crystal; space group; method; remark; result; experiment
ceria (CeO2); -; r²SCAN; -; "highest zone-centre mode frequency (LO/TO splitting included) 541 cm-1; LO phonon frequency at Γ 541 cm-1"; zone-centre LO phonon = 585 cm⁻¹ (F1u mode)
rutile MnF2; P4_2/mnm; r²SCAN+D3; "D3 may have made this false; with HSE06's ε∞"; highest zone-centre mode frequency (LO/TO splitting included) 513 cm-1; -
Ta2AlC MAX phase; P63/mmc; HSE; the same as without the splitting, since it is a metal in HSE06; highest zone-centre mode frequency (LO/TO splitting included) 691 cm-1; -
rocksalt CaSe; -; r²SCAN; -; "highest zone-centre mode frequency (LO/TO splitting included) 265 cm-1; LO phonon frequency at Γ 265 cm-1"; zone-centre LO phonon = 220 cm⁻¹
cubic TaKO3; -; r²SCANh; -; highest zone-centre mode frequency (LO/TO splitting included) 812 cm-1; -
Ti2AlC MAX phase; P63/mmc; r²SCAN+D4; the same as without the splitting, since it is a metal in r²SCAN+D4; highest zone-centre mode frequency (LO/TO splitting included) 655 cm-1; -
3R-InCuO2; -; revPBE+D3; -; highest zone-centre mode frequency (LO/TO splitting included) 686 cm-1; -
zinc-blende GaP; F-43m; r²SCAN, harmonic; -; "highest zone-centre mode frequency (LO/TO splitting included) 397 cm-1; zone-center transverse-optic mode frequency ωTO 360 cm-1"; zone-centre LO phonon = 403 cm⁻¹ (zincblende, Raman), zone-centre TO phonon = 366 cm⁻¹ (zincblende, 298 K)
rocksalt AgF; Fm-3m; rVV10; the same as without the splitting, since it is a metal in rVV10; highest zone-centre mode frequency (LO/TO splitting included) 187 cm-1; zone-centre LO phonon = 9.6 THz, or 320 cm⁻¹ (NaCl structure)
fluorite-type SrCl2; Fm-3m; revPBE; -; "highest zone-centre mode frequency (LO/TO splitting included) 209 cm-1; LO phonon frequency at Γ 209 cm-1"; zone-centre LO phonon = 228 cm⁻¹ (fluorite, F1u mode, infrared)
hübnerite (WMnO4); -; revPBE+D3; D3 may have made this false; highest zone-centre mode frequency (LO/TO splitting included) 800 cm-1; -
V2GeC; P6_3/mmc; BEEF-vdW; the same as without the splitting, since it is a metal in BEEF-vdW; highest zone-centre mode frequency (LO/TO splitting included) 670 cm-1; -
TmPO4; I4_1/amd; r²SCAN; -; highest zone-centre mode frequency (LO/TO splitting included) 1192 cm-1; -
ferroelectric NaNO2; -; GGA-PBE; -; highest zone-centre mode frequency (LO/TO splitting included) 1324 cm-1; -
magnetite (Fe3O4); -; r²SCAN+U; with HSE06's ε∞; highest zone-centre mode frequency (LO/TO splitting included) 688 cm-1; -
stibnite Sb2S3; -; GGA-PBE; -; highest zone-centre mode frequency (LO/TO splitting included) 331 cm-1; -
211 MAX phase AlNb2C; -; PBE+D3; the same as without the splitting, since it is a metal in PBE+D3; highest zone-centre mode frequency (LO/TO splitting included) 651 cm-1; -
V4KO10; Cmcm; revPBE+D3; the same as without the splitting, since it is a metal in revPBE+D3; highest zone-centre mode frequency (LO/TO splitting included) 1045 cm-1; -
double perovskite FeNaCs2Cl6; Fm-3m; HSE; -; highest zone-centre mode frequency (LO/TO splitting included) 292 cm-1; -
tetragonal ZnF2; -; r²SCAN; -; highest zone-centre mode frequency (LO/TO splitting included) 526 cm-1; -
scheelite WCaO4; -; B3LYP; -; highest zone-centre mode frequency (LO/TO splitting included) 926 cm-1; -
WAg2O4; Pnn2; PBE0; -; highest zone-centre mode frequency (LO/TO splitting included) 929 cm-1; -
zincblende GaSb; -; HSEsol; -; "highest zone-centre mode frequency (LO/TO splitting included) 241 cm-1; LO phonon frequency at Γ 241 cm-1"; zone-centre LO phonon = 7.19 THz (cubic)
rock-salt CoO; Fm-3m; HSE; -; "highest zone-centre mode frequency (LO/TO splitting included) 574 cm-1; LO phonon frequency at Γ 574 cm-1"; zone-centre LO phonon = 546 cm⁻¹
orthorhombic Ta3N5; -; r²SCANh; -; highest zone-centre mode frequency (LO/TO splitting included) 975 cm-1; -
normal spinel Al2MgO4; -; revPBE; -; highest zone-centre mode frequency (LO/TO splitting included) 803 cm-1; -
YbPO4; I41/amd; GGA-PBE; the same as without the splitting, since it is a metal in PBE; highest zone-centre mode frequency (LO/TO splitting included) 1002 cm-1; -
spinel CdCr2O4; Fd-3m; r²SCAN+U, harmonic; with Born charges and ε∞ in PBEsol+U; highest zone-centre mode frequency (LO/TO splitting included) 692 cm-1; -
double perovskite WMgBa2O6; Fm-3m; revPBE+D3; -; highest zone-centre mode frequency (LO/TO splitting included) 796 cm-1; -
orthorhombic perovskite GaNdO3; -; r²SCAN+rVV10; -; highest zone-centre mode frequency (LO/TO splitting included) 707 cm-1; -
AlTa4C3 MAX phase; -; GGA-PBEsol; the same as without the splitting, since it is a metal in PBEsol; highest zone-centre mode frequency (LO/TO splitting included) 692 cm-1; -
schafarzikite (FeSb2O4); -; revPBE+D3; D3 may have made this false; highest zone-centre mode frequency (LO/TO splitting included) 691 cm-1; -